{"formula": "bare Ru(0001)", "case": "reaction RuO4 → RuO3* + O* at a full inhibitor layer of butylamine (bound by BuNH2 → C4H10N* + ½ H2; 2.5 per nm²), 1.57 nm² cell", "xc": "r2SCAN+rVV10", "remark": "not checked against measurements", "reaction energy to the adsorbed products, relative to the separated reactants [eV]": -5.22}